First-principles data

Cu2O (space group Pn-3m), Cl on O's site, net spin 1 μB at charge 0 and 0 μB at charge -1, in a metastable form at charge -1 | DD-r2SCAN (remark: it has rearranged away from the named sites; one charge is never the lowest (negative U); such values missed their lab check) | emission width at 0 K (electron capture at charge 0): 0.15 eV | emission width at 0 K (hole capture at charge -1): 0.15 eV
AlN, phosphorus dopant on an aluminum site (P$_\text{Al}$), total spin moment of 1 μB in the -3 charge state and 0 μB in the -4 charge state | r²SCAN (remark: one charge is never the lowest (negative U); an unsure charge correction; one charge would lose its carrier to a band; such values missed their lab check) | emission width at 0 K (hole capture at charge -4): 0.52 eV